Simulation summary

CN adlayer on the Si-terminated MoSi<sub>2</sub>(112) surface (tetragonal phase), cell cross-section 1.24 nm^2 by RPBE//rev-vdW-DF2 (remark: not checked against measurements; the surface itself rearranges; lies above a mixture of thinner and denser layers in rev-vdW-DF2; may be far too high, as forms that rebuild the surface were set aside) → mean energy of formation per adspecies at a surface density of 12.9 nm⁻², relative to CH<sub>4</sub>(g), NH<sub>3</sub>(g) and H<sub>2</sub>(g) 3.48 eV